First-principles data

At the DFT (r2SCAN) level, Si3Ge (P-4m2) with As on 4.17% of the Si sites (1.5×10²¹ cm⁻³) (ordered alloy, periodic array of neutral dopants, site beside 2 Si and 2 Ge, at the undoped r2SCAN lattice, site symmetry mm2, no spin-orbit coupling) (remark: the same calculation in HSE06 missed its lab check; another form is close in energy, and other methods may prefer it) shows an optical effective mass (undoped host with as many electrons in rigid bands) of 0.461 m_e and a unscreened plasma energy (undoped host with as many electrons in rigid bands) of 2.12 eV.
According to DFT (r2SCAN), Si (Fd-3m) with B on 0.781% of the Si sites (3.9×10²⁰ cm⁻³) (periodic array of neutral dopants, at the undoped r2SCAN lattice, no spin-orbit coupling) (remark: the same calculation in HSE06 missed its lab check) has an optical effective mass (undoped host with as many holes in rigid bands) of 0.343 m_e and a unscreened plasma energy (undoped host with as many holes in rigid bands) of 1.25 eV.
According to TASK on r²SCAN geometries, crystalline Si₃Ge (P-4m2) with 2.5×10²⁰ cm⁻³ of As impurities at 0.694% Si-site occupancy (ordered alloy, periodic array of neutral dopants, site beside 2 Si and 2 Ge, at the undoped r2SCAN lattice, site symmetry mm2, no spin-orbit coupling) (remark: the same calculation in HSE06 missed its lab check; another form is close in energy, and other methods may prefer it; the sampled k-points may miss some valleys) has an optical effective mass (undoped host with as many electrons in jellium) of 0.446 m_e and a unscreened plasma energy (undoped host with as many electrons in jellium) of 0.881 eV.
At the DFT (r2SCAN) level, heavily N-doped 4H-SiC (P6_3mc) with 2.78% substitution on the C sublattice (1.3×10²¹ cm⁻³) (ordered neutral h-site dopants, 4 Si neighbors, undoped-host lattice (r2SCAN), site sym. 3m, w/o SOC) (remark: the same calculation in HSE06 missed its lab check; another form is close in energy, and other methods may prefer it) shows an optical effective mass (undoped host with as many electrons in rigid bands) of 0.443 m_e and a unscreened plasma energy (undoped host with as many electrons in rigid bands) of 2.04 eV.
At the LAK on r²SCAN+rVV10 geometries level, 2H-WSe₂:As (P63/mmc, [As] = 6.7×10²⁰ cm⁻³, 2.08% of Se sites) (bulk layered material, ordered neutral dopants, lattice constants fixed at pristine r2SCAN+rVV10 values, SOC neglected) (remark: the same calculation in HSE06 missed its lab check) shows an optical effective mass (undoped host with as many holes in rigid bands) of 0.829 m_e and a unscreened plasma energy (undoped host with as many holes in rigid bands) of 1.06 eV.
According to LAK on r²SCAN geometries, 3C-SiC:B (F-43m, [B] = 1.5×10²¹ cm⁻³, 3.12% of Si sites) (periodic dopants in charge state q = 0, undoped lattice parameters from r2SCAN, w/o SOC) (remark: the same calculation in HSE06 missed its lab check) has an optical effective mass (undoped host with as many holes in rigid bands) of 0.710 m_e and a unscreened plasma energy (undoped host with as many holes in rigid bands) of 1.71 eV.
According to LAK on r²SCAN geometries, 3C-SiC:N (F-43m, [N] = 1.5×10²¹ cm⁻³, 3.12% of C sites) (periodic dopants in charge state q = 0, undoped lattice parameters from r2SCAN, w/o SOC) (remark: the same calculation in HSE06 missed its lab check) has an optical effective mass (undoped host with as many electrons in rigid bands) of 0.379 m_e and a unscreened plasma energy (undoped host with as many electrons in rigid bands) of 2.34 eV.
According to DFT (r2SCAN), SiGe (F-43m) with Ga on 6.25% of the Si sites (1.5×10²¹ cm⁻³) (ordered alloy, periodic array of neutral dopants, at the undoped r2SCAN lattice, no spin-orbit coupling) (remark: the same calculation in HSE06 missed its lab check) has an optical effective mass (undoped host with as many holes in rigid bands) of 0.347 m_e and a unscreened plasma energy (undoped host with as many holes in rigid bands) of 2.41 eV.
At the TASK on r²SCAN geometries level, heavily In-doped 4H-SiC (P6_3mc) with 2.08% substitution on the Si sublattice (1.0×10²¹ cm⁻³) (ordered neutral h-site dopants, 4 C neighbors, undoped-host lattice (r2SCAN), site sym. 3m, w/o SOC) (remark: the same calculation in HSE06 missed its lab check; another form is close in energy, and other methods may prefer it) shows an optical effective mass (undoped host with as many holes in rigid bands) of 1.02 m_e and a unscreened plasma energy (undoped host with as many holes in rigid bands) of 1.17 eV.
At the TASK on r²SCAN geometries level, Si₃Ge (P-4m2) at a substitutional Te doping level of 1.5×10²¹/cm³ (12.5% of Ge positions) (ordered-alloy model without spin-orbit coupling, periodic arrangement of neutral dopant atoms, undoped bulk r2SCAN cell dimensions) (remark: the same calculation in HSE06 missed its lab check; the sampled k-points may miss some valleys) shows an optical effective mass (undoped host with as many electrons in jellium) of 0.449 m_e and a unscreened plasma energy (undoped host with as many electrons in jellium) of 3.04 eV.
At the r²SCAN on r²SCAN+rVV10 geometries level, 2H-WS₂:Cl (P63/mmc, [Cl] = 7.7×10²⁰ cm⁻³, 2.08% of S sites) (bulk layered material, ordered neutral dopants, lattice constants fixed at pristine r2SCAN+rVV10 values, SOC neglected) (remark: the same calculation in HSE06 missed its lab check) shows an optical effective mass (undoped host with as many electrons in rigid bands) of 0.622 m_e and a unscreened plasma energy (undoped host with as many electrons in rigid bands) of 1.30 eV.
At the TASK on r²SCAN geometries level, SiGe (F-43m) with P replacing 3.12% of the Ge atoms (7.3×10²⁰ cm⁻³) (ordered-alloy model without spin-orbit coupling, periodic arrangement of neutral dopant atoms, undoped bulk r2SCAN cell dimensions) (remark: the same calculation in HSE06 missed its lab check) shows an optical effective mass (undoped host with as many electrons in rigid bands) of 0.353 m_e and a unscreened plasma energy (undoped host with as many electrons in rigid bands) of 1.69 eV.
At the TASK on r²SCAN geometries level, crystalline Si₃Ge (P-4m2) with 7.5×10²⁰ cm⁻³ of B impurities at 2.08% Si-site occupancy (ordered alloy, periodic array of neutral dopants, site beside 4 Si, at the undoped r2SCAN lattice, site symmetry -42m, no spin-orbit coupling) (remark: the same calculation in HSE06 missed its lab check; another form is close in energy, and other methods may prefer it) shows an optical effective mass (undoped host with as many holes in rigid bands) of 0.315 m_e and a unscreened plasma energy (undoped host with as many holes in rigid bands) of 1.82 eV.
According to LAK on r²SCAN geometries, 3C-SiC:As (F-43m, 0.926% of Si sites, [As] = 4.5×10²⁰ cm⁻³) (periodic dopants in charge state q = 0, undoped lattice parameters from r2SCAN, w/o SOC) (remark: the same calculation in HSE06 missed its lab check) has an optical effective mass (undoped host with as many electrons in rigid bands) of 0.337 m_e and a unscreened plasma energy (undoped host with as many electrons in rigid bands) of 1.35 eV.
According to DFT (r2SCAN), B-doped Si (Fd-3m, 7.7×10²⁰ cm⁻³, 1.56 at.% substitutional B) (periodic dopants in charge state q = 0, undoped lattice parameters from r2SCAN, w/o SOC) (remark: the same calculation in HSE06 missed its lab check) has an optical effective mass (undoped host with as many holes in rigid bands) of 0.365 m_e and a unscreened plasma energy (undoped host with as many holes in rigid bands) of 1.71 eV.
At the DFT (r2SCAN) level, SiGe (F-43m) with P replacing 0.926% of the Si atoms (2.2×10²⁰ cm⁻³) (ordered-alloy model without spin-orbit coupling, periodic arrangement of neutral dopant atoms, undoped bulk r2SCAN cell dimensions) (remark: the same calculation in HSE06 missed its lab check) shows an optical effective mass (undoped host with as many electrons in rigid bands) of 0.315 m_e and a unscreened plasma energy (undoped host with as many electrons in rigid bands) of 0.974 eV.